Simulation summary

| Formula | Symmetry | Case | Method | Remark | Result |
|---|---|---|---|---|---|
| ZnO (P63mc) with F on 1.39% of the O sites (5.9×10²⁰ cm⁻³) | - | periodic array of neutral dopants, at the undoped r2SCAN lattice, no spin-orbit coupling | r2SCAN meta-GGA | the same calculation in HSE06 missed its lab check | Fermi level above the valence band edge 2.068 eV; rise of the absorption edge 0.923 eV; optical effective mass of the electrons 0.398 m_e; unscreened plasma energy 1.43 eV |
| the gas-phase reaction Ni(dmap)2 + HF → NiF(dmap) + Hdmap | - | dmap: 1-dimethylamino-2-propoxo | r2SCAN-D4//PBE0-D3(BJ) | not checked against measurements; the saddle lies below the separated products; a ground state's spin is unsure; the reactants first form a complex; the products need a change of spin; the barrier from the reactants' complex may be much higher | activation enthalpy at 298 K (one step, from separated reactants) -29.3 kJ/mol |
| tetragonal P42/nmc Hf$_{0.5}$Zr$_{0.5}$O$_{2}$ with Er substituting 6.25% of the cation sites and charge-compensating vacancies on 1.56% of the O sites | - | on a (111) polar-phase template at +2% epitaxial strain, in its own energetically favored orientation, one Hf$_{15}$Zr$_{15}$Er$_{2}$O$_{63}$ quasirandom configuration | DFT-LDA | the same calculation in r2SCAN+rVV10 missed its lab check; the tetragonal cell is distorted, and is tetragonal only on average; functionals disagree widely | mean static permittivity (at fixed strain) 56.9; static permittivity normal to the film (at fixed strain, with its fourfold axis at about 55° to the film's normal) 25.2; lowest principal static permittivity (at fixed strain) 20.8; middle principal static permittivity (at fixed strain) 29.6; highest principal static permittivity (at fixed strain) 120.4 |
| anatase (titania) | - | substitutional lead impurity at the titanium site | DD-RSH-CAM | this charge state isn't settled | distance from the Pb atom to its nearest neighbour, O (charge +4) 2.01 Å; displacement of the Pb atom from the lattice site (charge +4) 0.20 Å; distance from the Pb atom to its nearest neighbour, O (charge +3) 2.01 Å; displacement of the Pb atom from the lattice site (charge +3) 0.13 Å; distance from the Pb atom to its nearest neighbour, O (charge +1) 2.07 Å; displacement of the Pb atom from the lattice site (charge +1) 0.00 Å |
| iridium monosilicide | Pnma, orthorhombic | Si excess of 0.2 at.% | r2SCAN + transition-state theory with r2SCAN vibrations | this method missed its lab check on diffusion in compounds; the perfect crystal would probably distort at 0 K; the crystal distorts easily, so it may depend on the cell; may not be converged with the cell's size; a lower path may exist | Arrhenius activation energy at 300 °C of the net-transport (not tracer) diffusivity of Si (along b) 2.02 eV; log10 of the net-transport (not tracer) diffusivity of Si in cm²/s at 100 °C (along b) -32.0; log10 of the net-transport (not tracer) diffusivity of Si in cm²/s at 300 °C (along b) -22.4; log10 of the net-transport (not tracer) diffusivity of Si in cm²/s at 400 °C (along b) -19.8; prefactor of the net-transport (not tracer) diffusivity of Si (along b) 2e-05 cm²/s; activation volume of the net-transport (not tracer) diffusivity of Si (along b) -0.09 atomic volumes |
| CN adsorbed on Si-terminated NiSi2(111) | - | - | RPBE//rev-vdW-DF2 | the same calculation in rev-vdW-DF2 missed its lab check | formation energy (against CH4(g), NH3(g) and H2(g)) 2.82 eV |
| amorphous Ga-Zn oxide (Ga:Zn = 5:1) | - | O atom (bonded to 3 Ga and 1 Zn; 2.62 Å from the defect) at interstitial H (charge -1; as H on metal; nearest metals Ga at 1.7 Å, Ga at 2.0 Å, Ga at 2.2 Å, Ga at 2.7 Å and Ga at 2.9 Å) | r2SCAN meta-GGA | not checked against measurements; a learned potential made the glass; usually not the lowest form at this charge; without the cell's charged background, about 0.2 eV higher per unit of positive charge; with the core hole its sign may differ | initial-state O 1s binding-energy shift (relative to its element's mean in the defect-free film) 0.36 eV; initial-state O 1s binding-energy shift (relative to the same atom without the defect) -0.07 eV |
| (101) surface of α-cristobalite SiO$_{2}$ with 4.9 Q³ silanols/nm² | - | band of the O-H stretch of weakly hydrogen-bonded OH bonded to Si (the higher in wavenumber of 2 such; 2 modes per cell) at the reacting site after the step O-H* + HfBr4 → O-HfBr3* + HBr, in-plane cell area of 1.6 nm² | r2SCAN+rVV10 | such values missed their lab check in r2SCAN+rVV10; the product may have lower forms | harmonic wavenumber of the band's lowest mode 3757 cm-1; harmonic wavenumber of the band's highest mode 3779 cm-1; harmonic wavenumber (as seen by a field normal to the surface) 3757 cm-1; harmonic wavenumber (as seen by a field parallel to the surface) 3770 cm-1 |
| adsorbate-free GaAs(111)A in its (2×2) phase | - | neutral Si atom on Ga's site, A = 1.66 nm² per surface cell | rev-vdW-DF2//r2SCAN+rVV10 | r2SCAN+rVV10 missed its lab check | segregation energy from the fifth atomic layer to the top atomic layer (negative if favourable) -0.17 eV; segregation energy from the fifth atomic layer to the third atomic layer (negative if favourable) -0.17 eV |
| bare a-Al$_{2}$O$_{3}$ | - | surface Al atom (bonded to 5 O; 0.9 Å below the surface's top heavy atom) | r2SCAN on r2SCAN+rVV10 geometries | one small patch, and a learned potential made the glass | Bader charge of Al (ground state) 2.51 e; Bader charge of Al (with the core hole, counting its charge) 2.97 e |
| clean TiC(100) | - | H2 adsorbed, supercell area 1.21 nm², p$_{gas}$ = 10 Pa | transition-state theory on r2SCAN+rVV10 | not checked against measurements | log10 of the equilibrium fractional coverage by the intact molecule, ignoring reactions (250 °C) -8.3 |
| amorphous form of InGaZnO$_{4}$ | - | O atom (bonded to 1 In and 3 Zn; 3.44 Å from the defect) at an O vacancy (charge 0; the missing O was bonded to 2 Ga and 1 Zn; nearest metals Ga at 1.3 Å, Zn at 1.9 Å, Ga at 2.5 Å, Ga at 3.1 Å and Zn at 3.4 Å) | r2SCAN meta-GGA | such values missed their lab check; a learned potential made the glass | quadrupole coupling C_Q of ¹⁷O -2.74 MHz; field-gradient asymmetry η 0.52 |
| the gas-phase dissociative electron attachment e⁻ + ZnCl(OAc) → ZnCl⁻ + OAc | - | - | r2SCAN-D4//ωB97X-D3(BJ) | not checked against measurements | thermochemical threshold energy at 0 K 1.97 eV |
| the reaction EtCpH* → (EtCp)* + H* on Mo(110) | - | EtCpH: 1-ethylcyclopentadiene | RPBE//rev-vdW-DF2 | - | activation barrier from the adsorbed reactant 0.28 eV; energy of the transition state relative to the gas-phase reactant -0.53 eV |
| Si(001)-(2×1):H with one P atom in the nearest like top-layer position not directly bonded to the reaction site, which is itself not part of the H coverage | - | reaction SiH2Cl2(g) → SiH2Cl* + Cl* (dissociative adsorption) at the two atoms of one dimer (bare Si and bare Si), P without H, 2.36 nm² supercell | r2SCAN+rVV10 | - | Si-Si distance at the transition state (a bond that the reaction forms) 2.99 Å; Cl-Si distance at the transition state (a bond that the reaction forms) 2.36 Å; Si-Cl distance at the transition state (a bond that the reaction breaks) 2.18 Å; lower bound on the transition state's imaginary frequency 59 cm-1 |
| elementary step *Al(C$_{2}$H$_{5}$) + *H → *Al + *C$_{2}$H$_{6}$ on the Al-terminated (110) surface of Al$_{3}$Ti | - | - | rev-vdW-DF2 | this method puts whole depositions too far uphill | reaction energy (each species adsorbed separately) -0.05 eV |
| aluminium | Fm$\bar{3}$m, cubic | freestanding [111]-oriented nanowire, 0.95 nm in diameter,, periodic cell containing 31 atoms | PBEsol on rescaled r2SCAN geometries | - | density of states at the Fermi level 0.830 states/(eV atom) |
| cubic Sc2O3 | Ia-3 | Al on Sc's site, in its lowest form at each charge | DD-r2SCAN | not checked against measurements | lowest principal value of the elastic dipole (positive if it expands the crystal) (charge 0) -10.7 eV; middle principal value of the elastic dipole (positive if it expands the crystal) (charge 0) -10.7 eV; highest principal value of the elastic dipole (positive if it expands the crystal) (charge 0) -8.9 eV |
| gaseous CFCl3 | - | name: trichlorofluoromethane | CCSD(T)//ωB97X-D3(BJ) | not checked against measurements | adiabatic ionization energy (the cation is in loosely held pieces) 11.21 eV; adiabatic electron affinity (the anion is much stretched) 0.80 eV; anion vertical detachment energy (the anion is much stretched) 2.75 eV |
| amidine formation on Ir(111) via Me-amd(ad) + NH$_{3}$(ad) → HMe-amd(ad) + NH$_{2}$(ad) | - | HMe-amd: N,N'-dimethylacetamidine, Me-amd: N,N'-dimethylacetamidinate | RPBE//rev-vdW-DF2 | - | activation barrier from the separately adsorbed reactants 1.29 eV |
| cubic gallium(III) phosphide | - | substitutional oxygen impurity at the phosphorus site, charge state -1 | r2SCAN meta-GGA | - | on-site force constant of O (in any direction) 2.7 eV/Å² |
| indium(III) nitride | P6$_{3}$mc, hexagonal | Ge substituting for In at an IDB*-type inversion domain boundary on (10$\bar{1}$0), charge state +1 | PBEsol on r2SCAN geometries | not checked against measurements | segregation energy (on the site nearest the fault plane, negative if bound) -0.013 eV; segregation energy (on the lowest site near the fault, negative if bound) -0.163 eV |
| bixbyite In2O3 | Ia-3 | Fe on In's site next to a vacancy of In, in the lowest form on its migration path | r2SCAN meta-GGA | a rival form or path lies close; the supercell may bias an open shell's anisotropy; not checked against measurements | lowest principal value of the elastic dipole (positive if it expands the crystal) (charge -3, Fermi level at the valence band top) -0.7 eV; middle principal value of the elastic dipole (positive if it expands the crystal) (charge -3, Fermi level at the valence band top) -0.2 eV; highest principal value of the elastic dipole (positive if it expands the crystal) (charge -3, Fermi level at the valence band top) 5.7 eV |
| reaction intermediate of NbCl$_{5}$ + AlI$_{3}$ → NbCl$_{4}$I + AlClI$_{2}$ (ligand exchange, gas phase) | - | singlet state, after bond formation but before bond cleavage | ωB97M-V//ωB97X-D3(BJ) | not checked against measurements | enthalpy at 298 K relative to the separated reactants -86.7 kJ/mol |